First-principles data

| Formula | Symmetry | Case | Method | Remark | Result |
|---|---|---|---|---|---|
| Ti4C3Bi | R-3m | - | G0W0 from r2SCAN | - | G0W0 electron lifetime at 2 eV 5.0 fs; single-shot GW inelastic MFP of excited electrons at 2 eV 1.0 nm; single-shot GW inelastic MFP of excited electrons at 5 eV 0.4 nm; G0W0 hole lifetime at 2 eV 15.1 fs; G0W0 hole inelastic mean free path at 2 eV 5.6 nm |
| LaMgNi2Ge2 | P-3m1, no. 164 | - | r²SCAN | - | ρ(300 K) 46.8 micro-ohm cm |
| AgCd2AlS4 | Pmn2_1, no. 31 | temperature: 300 | r²SCAN | - | κL along the highest-κ direction at 300 K (r2SCAN, BTE) 2.06 W m-1 K-1; r2SCAN-BTE orientationally averaged lattice thermal conductivity at 300 K in the isotopically pure limit 1.88 W m-1 K-1; Γ_4ph/Γ_total of heat-carrying phonons at 300 K (r2SCAN, BTE) 23.4 %; cutoff MFP giving half of the total lattice thermal conductivity at 300 K by the BTE with the r2SCAN meta-GGA 106.1 nm; r2SCAN phonon thermal conductivity in the a direction at 300 K from Boltzmann transport theory 2.06 W m-1 K-1; lattice thermal conductivity along the b axis at 300 K (BTE, r2SCAN) 1.72 W m-1 K-1 |
| thallium tetrafluoroaluminate | C2/c, no. 15 | - | HSE | - | calculated bandgap 5.50 eV |
| ZrCu2Zn3 | P6/mmm, no. 191 | - | r2SCAN+rVV10 | - | bulk modulus B0 137 GPa |
| CeIr2Sn2 | P4/nmm | - | r²SCAN | - | bulk modulus B0 135 GPa |
| TlSc4N3 | P6_3/mmc, no. 194 | - | the Boltzmann equation for a metal (r2SCAN, scaled by Ziman's formula, with PBEsol's spin-orbit correction) | - | ρph(77 K) from Ziman's formula (r2SCAN, with any SOC correction) 1.68 micro-ohm cm |
| ScTe4 | P4/mcc, no. 124 | - | the Boltzmann equation for a metal (r2SCAN, scaled by Ziman's formula, with PBEsol's spin-orbit correction) | - | ρph(77 K) from Ziman's formula (r2SCAN, with any SOC correction) 19.07 micro-ohm cm |
| Mn7F16 | C2/m, no. 12 | - | r2SCAN+U | the magnetic order is undecided | largest atom-resolved magnetic moment 4.24 μB; saturation magnetisation μ_0M_s 0.19 T; energy of the lowest non-ferromagnetic order relative to the ferromagnetic state -9 meV per magnetic atom |
| CdVO3 | Pnma, no. 62 | - | r2SCAN+rVV10 | - | ρ 5.31 g cm⁻³; E_hull (compound itself excluded from the hull) -2 meV atom⁻¹; cohesive energy Ec 5.10 eV per atom |
| Mg3ZnTe4 | I-42m, no. 121 | - | HSEsol | - | static dielectric constant 8.0 |
| LuNi5 | P6/mmm | (21-31) surface | r²SCAN | - | surface formation energy 2.23 J/m2 |